First-principles data

## monoclinic PtSSe in Cm
r²SCAN+D3(BJ) results
shear modulus (VRH average): 32.65 GPa
Young's modulus E in the Hill approximation: 79.57 GPa
ν_VRH: 0.219

## orthorhombic Co3NiSiGe in Pmn2_1
r²SCAN results
remark: doubtful
shear modulus (VRH average): 91.22 GPa
Young's modulus E in the Hill approximation: 238.0 GPa
ν_VRH: 0.304
isotropic aggregate V_P: 6.191 km/s
shear sound speed (polycrystalline): 3.283 km/s
Debye temperature from elastic constants: 491.3 K

## hexagonal Ta3Te4 in P6_3/m
MACE-MPA-0 (machine-learned potential) results
shear modulus (VRH average): 33.78 GPa
Young's modulus E in the Hill approximation: 84.98 GPa
elastic tensor component C11: 81.37 GPa
elastic tensor component C12: 30.86 GPa
elastic tensor component C13: 50.47 GPa
elastic tensor component C33: 125.0 GPa

## BaSr5ZrO8 in Immm
r²SCAN results
shear modulus (VRH average): 55.03 GPa
Young's modulus E in the Hill approximation: 137.3 GPa
mixing enthalpy with respect to Fm-3m Sr6ZrO8 and Fm-3m Ba6ZrO8: 13.52 meV/atom
ν_VRH: 0.247
isotropic aggregate V_P: 5.801 km/s
shear sound speed (polycrystalline): 3.361 km/s

## tetragonal Zr4FeGa in P4/mcc
MACE-MPA-0 (machine-learned potential) results
shear modulus (VRH average): 30.71 GPa
Young's modulus E in the Hill approximation: 83.14 GPa
elastic tensor component C11: 143.6 GPa
elastic tensor component C12: 91.65 GPa
elastic tensor component C13: 68.09 GPa
elastic tensor component C33: 120.8 GPa

## tetragonal LaRhNiSnSb in P4/nmm
SevenNet-l3i5 (machine-learned potential) results
shear modulus (VRH average): 29.31 GPa
Young's modulus E in the Hill approximation: 80.63 GPa
elastic tensor component C11: 147.4 GPa
elastic tensor component C12: 75.31 GPa
elastic tensor component C13: 96.42 GPa
elastic tensor component C33: 140.5 GPa

## trigonal Ba3ScTi2O9 in P-3m1
SevenNet-0 (machine-learned potential) results
shear modulus (VRH average): 76.27 GPa
Young's modulus E in the Hill approximation: 193.2 GPa
elastic tensor component C11: 248.7 GPa
elastic tensor component C12: 89.87 GPa
elastic tensor component C13: 80.70 GPa
elastic tensor component C33: 242.6 GPa

## RbF2 in I4/mmm
r²SCAN results
shear modulus (VRH average): 11.79 GPa
Young's modulus E in the Hill approximation: 30.38 GPa
elastic tensor component C11: 40.42 GPa
elastic tensor component C12: 22.88 GPa
elastic tensor component C13: 9.33 GPa
elastic tensor component C33: 50.92 GPa

## TlSO2F in P21/m
SevenNet-0 (machine-learned potential) results
shear modulus (VRH average): 6.11 GPa
Young's modulus E in the Hill approximation: 16.43 GPa
Γ-point frequency of the computational cell's topmost phonon branch: 1061 cm^-1
ν_VRH: 0.344
isotropic aggregate V_P: 2.346 km/s
shear sound speed (polycrystalline): 1.145 km/s

## monoclinic Zr4Ir4Si3Ge in Pm
SevenNet-0 (machine-learned potential) results
shear modulus (VRH average): 42.68 GPa
Young's modulus E in the Hill approximation: 118.4 GPa
Γ-point frequency of the computational cell's topmost phonon branch: 353.8 cm^-1
mixing enthalpy with respect to Pnma ZrIrGe and Pnma ZrIrSi: 4.739 meV/atom
ν_VRH: 0.388
isotropic aggregate V_P: 4.641 km/s

## hexagonal Ti6Si2C in P-62m
MACE-MPA-0 (machine-learned potential) results
shear modulus (VRH average): 73.25 GPa
Young's modulus E in the Hill approximation: 187.5 GPa
elastic tensor component C11: 212.6 GPa
elastic tensor component C12: 104.2 GPa
elastic tensor component C13: 103.8 GPa
elastic tensor component C33: 228.9 GPa

## orthorhombic Fe5PtPdNi3 in Amm2
EAM (force field) results
shear modulus (VRH average): 44.24 GPa
Young's modulus E in the Hill approximation: 120.8 GPa
ν_VRH: 0.365
isotropic aggregate V_P: 4.444 km/s
shear sound speed (polycrystalline): 2.049 km/s
Debye temperature from elastic constants: 300.8 K

## Ni8Cu3 in C2/m
EAM (force field) results
shear modulus (VRH average): 80.76 GPa
Young's modulus E in the Hill approximation: 208.3 GPa
ν_VRH: 0.290
isotropic aggregate V_P: 5.523 km/s
shear sound speed (polycrystalline): 3.004 km/s
Debye temperature from elastic constants: 446.8 K

## cubic CdO2 in Pa-3
GGA-PBEsol results
shear modulus (VRH average): 38.55 GPa
Young's modulus E in the Hill approximation: 104.7 GPa
elastic tensor component C11: 185.8 GPa
elastic tensor component C12: 91.61 GPa
elastic tensor component C44: 33.70 GPa
ν_VRH: 0.358

## trigonal Co6Pd in P-3m1
EAM (force field) results
shear modulus (VRH average): 58.44 GPa
Young's modulus E in the Hill approximation: 158.4 GPa
elastic tensor component C11: 257.3 GPa
elastic tensor component C12: 158.8 GPa
elastic tensor component C13: 125.0 GPa
elastic tensor component C33: 310.3 GPa

## ScPoBr in Pmmn
PET-MAD-S 1.6+D3(BJ) (machine-learned potential) results
shear modulus (VRH average): 11.19 GPa
Young's modulus E in the Hill approximation: 28.91 GPa
ν_VRH: 0.292

## trigonal ordered Cd0.5Zn0.5Te in P3m1
DFT-LDA results
shear modulus (VRH average): 16.73 GPa
Young's modulus E in the Hill approximation: 45.19 GPa
elastic tensor component C11: 72.69 GPa
elastic tensor component C12: 40.81 GPa
elastic tensor component C13: 34.27 GPa
elastic tensor component C33: 91.05 GPa

## trigonal TiNi2Si6 in P-3m1
PET-OMat-S (machine-learned potential) results
shear modulus (VRH average): 59.95 GPa
Young's modulus E in the Hill approximation: 155.6 GPa
elastic tensor component C11: 204.2 GPa
elastic tensor component C12: 111.6 GPa
elastic tensor component C13: 74.08 GPa
elastic tensor component C33: 227.9 GPa

## orthorhombic BeCdSe2 in Pmc2_1
SevenNet-l3i5 (machine-learned potential) results
shear modulus (VRH average): 21.85 GPa
Young's modulus E in the Hill approximation: 57.89 GPa
ν_VRH: 0.325
isotropic aggregate V_P: 4.086 km/s
shear sound speed (polycrystalline): 2.083 km/s
Debye temperature from elastic constants: 244.2 K

## triclinic Al2Si2S3O3 in P1
HSE results
shear modulus (VRH average): 60.09 GPa
Young's modulus E in the Hill approximation: 151.5 GPa
ν_VRH: 0.261
isotropic aggregate V_P: 7.945 km/s
shear sound speed (polycrystalline): 4.518 km/s
Debye temperature from elastic constants: 615.4 K

## rhombohedral Zr6O3N in R3
MACE-MPA-0 (machine-learned potential) results
shear modulus (VRH average): 84.19 GPa
Young's modulus E in the Hill approximation: 220.6 GPa
Γ-point frequency of the computational cell's topmost phonon branch: 484.4 cm^-1
mixing enthalpy with respect to R-3c Zr3O2 and R-3c Zr3N2: 2.775 meV/atom
ν_VRH: 0.310
isotropic aggregate V_P: 6.696 km/s

## orthorhombic Sc4Cu5Ag in Amm2
MACE-MPA-0 (machine-learned potential) results
shear modulus (VRH average): 41.12 GPa
Young's modulus E in the Hill approximation: 106.7 GPa
Γ-point frequency of the computational cell's topmost phonon branch: 208.9 cm^-1
mixing enthalpy with respect to I4/mmm Sc2Ag3 and I4/mmm Sc2Cu3: 19.12 meV/atom
ν_VRH: 0.297
isotropic aggregate V_P: 4.865 km/s

## monoclinic Hf4Pt2NiPdGe4 in Cm
PET-OMat-S (machine-learned potential) results
shear modulus (VRH average): 60.37 GPa
Young's modulus E in the Hill approximation: 158.4 GPa
Γ-point frequency of the computational cell's topmost phonon branch: 220.5 cm^-1
mixing enthalpy with respect to R3m Hf2PtNiGe2 and R3m Hf2PtPdGe2: 1.018 meV/atom
ν_VRH: 0.312
isotropic aggregate V_P: 4.391 km/s

## orthorhombic BaSrSnO4 in Cmcm
rigid-ion Morse (force field) results
shear modulus (VRH average): 52.14 GPa
Young's modulus E in the Hill approximation: 134.1 GPa
Γ-point frequency of the computational cell's topmost phonon branch: 835.3 cm^-1
mixing enthalpy with respect to I4/mmm Ba2SnO4 and I4/mmm Sr2SnO4: 8.948 meV/atom
ν_VRH: 0.286
isotropic aggregate V_P: 5.317 km/s

## tetragonal Pt2Pd3Cu in P4/mmm
MACE-MPA-0 (machine-learned potential) results
shear modulus (VRH average): 60.56 GPa
Young's modulus E in the Hill approximation: 163.7 GPa
elastic tensor component C11: 299.6 GPa
elastic tensor component C12: 101.9 GPa
elastic tensor component C13: 158.9 GPa
elastic tensor component C33: 216.3 GPa

## W3Mo2S10 in Cm
PET-OMAD-S+D3(BJ) (machine-learned potential) results
shear modulus (VRH average): 55.11 GPa
Young's modulus E in the Hill approximation: 135.4 GPa
ν_VRH: 0.229

## orthorhombic CuZn2Al in Pmmn
MACE-MPA-0 (machine-learned potential) results
shear modulus (VRH average): 27.37 GPa
Young's modulus E in the Hill approximation: 74.07 GPa
ν_VRH: 0.353
isotropic aggregate V_P: 4.274 km/s
shear sound speed (polycrystalline): 2.035 km/s
Debye temperature from elastic constants: 283.4 K

## orthorhombic Hf3ZrTi4Al6 in Imm2
MACE-MPA-0 (machine-learned potential) results
shear modulus (VRH average): 52.21 GPa
Young's modulus E in the Hill approximation: 134.7 GPa
Γ-point frequency of the computational cell's topmost phonon branch: 346.5 cm^-1
mixing enthalpy with respect to P6/mmm Hf2Ti2Al3 and P6/mmm Zr2Ti2Al3: 0.353 meV/atom
ν_VRH: 0.290
isotropic aggregate V_P: 5.210 km/s

## monoclinic PbGeSe2 in Cm
r²SCAN+rVV10 results
shear modulus (VRH average): 15.63 GPa
Young's modulus E in the Hill approximation: 39.56 GPa
mixing enthalpy with respect to R-3m GeSe and R-3m PbSe: 44.47 meV/atom
ν_VRH: 0.266

## tetragonal Sr2La4Sn3O2 in I4/mmm
MACE-MPA-0 (machine-learned potential) results
shear modulus (VRH average): 23.61 GPa
Young's modulus E in the Hill approximation: 60.88 GPa
elastic tensor component C11: 75.34 GPa
elastic tensor component C12: 46.24 GPa
elastic tensor component C13: 28.45 GPa
elastic tensor component C33: 77.36 GPa

## monoclinic Na2CaBr4 in C2/m
PET-OMat-S (machine-learned potential) results
shear modulus (VRH average): 5.84 GPa
Young's modulus E in the Hill approximation: 15.52 GPa
Γ-point frequency of the computational cell's topmost phonon branch: 212.6 cm^-1
ν_VRH: 0.330
isotropic aggregate V_P: 2.752 km/s
shear sound speed (polycrystalline): 1.386 km/s

## Mn12SiGe3 in Pm-3m
MACE-MPA-0 (machine-learned potential) results
shear modulus (VRH average): 66.00 GPa
Young's modulus E in the Hill approximation: 169.4 GPa
Γ-point frequency of the computational cell's topmost phonon branch: 332.4 cm^-1
mixing enthalpy with respect to Fm-3m Mn3Ge and Fm-3m Mn3Si: 3.795 meV/atom
ν_VRH: 0.284
isotropic aggregate V_P: 5.221 km/s